Simulation summary

[r2SCAN+SOC] IrGeP (#31), neutral Ge-on-P antisite (Ge_P), 24-atom cell, μi = μi(pure element) (remark: doubtful: it includes the strain energy of another functional's geometry): formation energy E_f = 1.22 eV
[SCAN] ZnGeH6 (R-3), Cu substituting for Zn, 1 in 4: N(E) within ~0.4 eV of EF = 0.087 states/eV per atom
[SevenNet-l3i5 (machine-learned potential)] YScSi (I4/mmm): lowest ω_opt(Γ) (< 0 if imaginary) = 93.46 cm^-1
[DFT-LDA] Fe2Co2PtNi (P-3m1): N(E) within ~0.2 eV of EF = 0.808 states/eV per atom, spin polarisation near the Fermi level = -57.53 %, largest local spin magnetic moment μ_spin = 2.815 Bohr magnetons
[r2SCAN meta-GGA] Hf₂ZrNbN₄ (#25), neutral Nb-on-Zr antisite (Nb_Zr), periodic cell with 32 atoms: mean radial shift ⟨Δr⟩ of the defect's first neighbours (negative if inward) = -0.003 angstrom, maximum change in position of a host atom = 0.128 angstrom
[HSE03] La₆In₂Au₁₀Ag₃Ga₉ (#3), distant dopant pair (remark: doubtful: it includes the strain energy of another functional's geometry): pair interaction energy (negative = attractive) = 0.149 eV
[GGA-PBEsol] Hf₂TiNi (#123): θD from the mean sound velocity = 281.3 K
[HSE06 hybrid DFT] Ca₂MgSe₃ (#71): calculated largest eigenvalue gap in the neighborhood of the Fermi level = 3.258 eV, calculated energy separation between the highest filled and lowest empty states = 3.258 eV